We ran HISS on a substitutional Y atom in diamond cubic Si (total spin moment of 0 μB in the +1 charge state and 1 μB in the 0 charge state) (remark: such values missed their lab check) and found that its energy released on relaxing charge state 0 from the equilibrium geometry of charge state +1 to its own is 0.17 eV.
When an O atom (bonded to H and O; accepting an H bond from O, donating an H bond to O) of intact adsorbed H2O2 on OH-terminated amorphous HfO$_2$ (6.7 OH nm⁻²) (at a coverage of 0.84/nm²) is calculated with r²SCAN ΔSCF on r²SCAN+rVV10 geometries (remark: not checked against measurements; one small patch, and a learned potential made the glass; less sure, as electrons probably drifted into a level that the hole pulls down), the ΔBE(O 1s) vs. O bonded to H and O in H$_2$O$_2$(g) is -2.96 eV and the final-state (screening) part of the O 1s shift (relative to O bonded to H and O in gaseous H2O2) is -2.46 eV.
We ran rev-vdW-DF2//r²SCAN+rVV10 on HfCl4 adsorbed on a full inhibitor layer of butanethiol (bound by BuSH + OH* → C4H9S* + H2O; 2.7 per nm²) on amorphous TiO$_2$ surface with an OH density of 4.1 nm⁻² (surface cell area 1.46 nm²) (remark: not checked against measurements; one patch of a glass that a learned potential made) and found that its energy of molecular adsorption, with negative values meaning bound is -1.67 eV.
When a C atom (in C2H5Zn; bonded to 2 H, C and Zn) of the adsorbed product of the step O-H* + ZnEt2 → O-ZnEt* + C2H6 on OH-terminated amorphous InGaZnO$_4$ (6.9 OH nm⁻²) (at a coverage of 0.86/nm²) is calculated with r²SCAN+rVV10 (remark: one small patch, and a learned potential made the glass; the surface is metastable, as it has a lower form; the product may have lower forms), the C-H bond distance is 1.09 angstrom, the C-C bond distance is 1.53 angstrom, the C-Zn bond distance is 1.93 angstrom and the height z (z = 0 at the top heavy atom of the adsorbate-free surface) is 2.8 angstrom.
We ran r2SCAN on a Zn atom (bonded to 4 O; to 5 O without the defect; 3.04 Å from the defect) at interstitial H (charge +1; as a hydroxyl; nearest metals Zn at 2.4 Å, Zn at 2.5 Å, In at 2.6 Å, Zn at 2.7 Å and Zn at 3.0 Å) in amorphous oxide with a metal composition of In:Ga:Zn = 1:3:2 (remark: such values missed their lab check; a learned potential made the glass) and found that its zinc-67 quadrupolar coupling C_Q is -28.7 MHz and its quadrupolar asymmetry parameter η$_Q$ is 0.28.
We ran r²SCAN + spin-orbit coupling + Boltzmann transport with a constant relaxation time on cubic ReO$_3$ [Pm$\bar{3}$m, no. 221] (geometry optimized at the r²SCAN level) (remark: the same calculation in r2SCAN missed its lab check on Hall coefficients for a constant mean free path) and found that its low-field Hall coefficient R$_0$ at T = 295 K is -2.53 ×10⁻¹⁰ m³/C.
When the reaction F* + aniline → NHPh* + HF on TiN(111) fully covered by F atoms sitting where the next N layer would be (surface cell area 0.93 nm²) is calculated with r²SCAN+rVV10 (remark: not checked against measurements), the final-state energy with products adsorbed, relative to reactants at infinite separation is 0.92 eV, the reaction energy from the separated reactants to the separated products is 1.20 eV and the energy of desorption of the volatile product is 0.28 eV.
We ran r²SCAN+rVV10//rev-vdW-DF2 on the reaction Si2* → 2 Si* on Al/Co-terminated CoAl(110) (remark: the same calculation in rev-vdW-DF2 missed its lab check; the slab's lower magnetic state isn't used) and found that its reaction barrier measured from the adsorbed reactant is 0.62 eV.
When substitutional Mg on the Si site complexed with substitutional Sn on the Si site in alpha-quartz SiO$_2$ (total spin moment of 0 μB in the 0 charge state and 1 μB in the -1 charge state) is calculated with DD-r²SCAN (remark: it has rearranged away from the named sites), the generalized coordinate change ΔQ, charge states 0/-1 is 10.47 amu^½ Å and the largest single-atom relaxation between charge states 0 and -1 is 0.99 angstrom.
We ran TASK on O-vacancy defect near the interface of an amorphous HfO$_2$ film on amorphous InGaZn$_4$O$_7$ (0.2 Å from interface 1 in a-HfO$_2$, coordinated by 2 Hf and 1 Zn) (remark: one site in one model; one charge is only metastable; the defect moves or rebonds away from this site; a lower structure may be missing; the same calculation in HSE06 missed its lab check) and found that its (+2/0) charge transition level above the VBM of amorphous InGaZn$_4$O$_7$ is 4.06 eV.
We ran rev-vdW-DF2 on r²SCAN+rVV10 geometries on 1T-HfSe$_2$ monolayer, free-standing, with one top-side Se point vacancy and one Pt atom (remark: the same calculation in r2SCAN+rVV10 missed its lab check) and found that its E$_{bind}$ at the most favourable binding site, free-atom reference, positive when bound is 7.23 eV, its energy of the transition state for crossing the sheet, with the free atom as zero is -5.19 eV, its relative energy of the deepest site (zero: adatom on pristine sheet) is -2.54 eV and its energy relative to an adatom on the pristine sheet at the transition state for passing through is -0.50 eV.
We ran HSE06 ΔSCF on r²SCAN geometries on an O atom (neighbours Ga at 1.81 Å (which has 5 O), In at 2.13 Å (6 O), In at 2.18 Å (6 O)) in amorphous oxide with a metal composition of In:Ga:Zn = 3:1:1 (non-defective cell, melt-quench realization 1) (remark: not checked against measurements; a learned potential made the glass) and found that its ΔE$_B$(O 1s) with respect to the pristine-film O average is -0.05 eV.
We ran PBEsol on r²SCAN geometries on Ru_i in amorphous Si$_3$N$_4$ (charge state +4, E$_F$ at midgap, averaged over the lowest-energy site of each cell) (remark: not checked against measurements; a learned potential made the glass; charge or spin leaves the guest in some cells; the guest binds to a flaw of the glass in some cells; an electronic state is unsure) and found that its solution energy with bulk ruthenium as the reference state is 7.90 eV and its insertion energy relative to an isolated Ru atom is 0.13 eV.
When the gas-phase DEA reaction HfF$_4$(NH$_3$) + e⁻ → HfF$_3$(NH$_3$) + F⁻ is calculated with PBE0-D3(BJ)//ωB97X-D3(BJ) (remark: not checked against measurements), the 0 K thermochemical threshold energy is 3.64 eV.
When the gas-phase DEA reaction TiCl(OH) + e⁻ → Ti(OH) + Cl⁻ is calculated with r²SCAN-D4//ωB97X-D3(BJ) (remark: not checked against measurements; a ground state's spin is unsure), the 0 K thermochemical threshold energy is 1.62 eV.
When the reaction Hf(NMe2)4 → Hf(NMe2)3* + NMe2* (Hf(NMe2)4 = tetrakis(dimethylamido)hafnium) at a full inhibitor layer of trimethoxy(phenyl)silane (bound by SiPh(OMe)3 → SiC9H13O3* + ½ H2; 1.3 per nm²) on clean W(110) (surface cell area 1.48 nm²) is calculated with optB88-vdW//r²SCAN+rVV10 (remark: not checked against measurements), the transition-state energy relative to the separated reactants is -0.13 eV, the activation barrier from the adsorbed state is 1.17 eV, the shift of the transition-state energy by the inhibitor, inhibited less uninhibited surface, each at its best site is 2.83 eV and the final-state energy with products adsorbed, relative to reactants at infinite separation is -1.13 eV.
We ran r²SCAN+rVV10 on GaMe adsorbed on bare Cu(111) (molecularly adsorbed at 1.14 per nm²) and found that its shortest Ga_ads–Cu_surf bond distance is 2.40 angstrom, its largest Δr(Ga–C) upon adsorption is -0.074 angstrom and its largest Δr(C–H) upon adsorption is -0.004 angstrom.
When a (11$\bar{2}$0) slab in vacuum with 5 cation layers cleaved from bulk wurtzite ZnO (space group P6_3mc) (nothing adsorbed on either face) is calculated with r²SCAN+rVV10 (remark: not checked against measurements; the k-mesh can miss a band edge), the electron affinity from the bulk CBM, averaged over both surfaces is 5.12 eV.
We ran scalar-relativistic Hartree-Fock on the isolated neutral Pd–Ba diatomic system (head-on approach along the lowest potential curve found, at the stated c.m. energy) (remark: not checked against measurements) and found that its closest-approach distance at 1000 eV is 0.727 angstrom and its closest-approach distance at 3000 eV is 0.525 angstrom.
When an ordered monolayer of the thiol C4H10S (R-SH → RS* + ½ H2, R = butyl) on clean Ru(0001) is calculated with rev-vdW-DF2 (remark: this kind of calculation missed its lab check), the most favourable monolayer density in terms of energy per molecule (of 3.97, 4.54 and 5.29) is 3.97 molecules/nm².
We ran r2SCAN on an O atom (of a hydroxyl; neighbours Ga at 2.01 Å (which has 5 O), In at 2.21 Å (7 O), In at 2.46 Å (6 O); H at 0.971 Å; 0.97 Å from the defect) at interstitial H (charge -1; as a hydroxyl; nearest metals Ga at 2.7 Å, Zn at 2.7 Å, In at 2.9 Å, In at 2.9 Å and In at 3.1 Å) in amorphous In-Ga-Zn oxide (In:Ga:Zn = 2:2:1) (remark: not checked against measurements; a learned potential made the glass; metals trap two of the electrons, and in HSE06 such forms are almost never as stable as charge +1; without the cell's charged background, about 0.2 eV higher per unit of positive charge; with the core hole its sign may differ) and found that its initial-state O 1s core-level shift (CLS) from the mean O binding energy in the defect-free film is 0.22 eV and its defect-induced initial-state shift in the O 1s binding energy of the same atom is 0.29 eV.
When a single H substituting for one O in amorphous Ga–Zn oxide of composition Ga:Zn = 1:1 (q = 0, d(H–Ga) = 1.60 Å, 2.02 Å, d$_{min}$(H···O) = 2.60 Å) is calculated with r2SCAN (remark: a learned potential made the glass), the Bader charge of H is -0.45 e.
When rhombohedral NbLiO$_3$ [R3c, no. 161] (LiNbO$_3$ structure, under uniaxial tensile stress along [10$\bar{1}$$\bar{1}$]) is calculated with r2SCAN, the Young's modulus E in the linear elastic regime is 160 GPa.
When an In atom (with a share of the trapped electrons; neighbours O at 2.15, 2.23, 2.24, 2.27 and 2.31 Å; nearest metal In at 2.79 Å; 1.99 Å from the defect) at an O vacancy (charge 0; the missing O was bonded to 3 In and 1 Ga; nearest metals In at 1.7 Å, In at 2.0 Å, Ga at 2.2 Å, In at 2.7 Å and Ga at 3.3 Å) in amorphous indium gallium oxide with an atomic In:Ga ratio of 2:1 is calculated with r²SCAN ΔSCF (remark: not checked against measurements; a learned potential made the glass; includes a lasting rearrangement of the glass), the ΔE$_B$(In 3d) with respect to the pristine-film In average is 0.03 eV.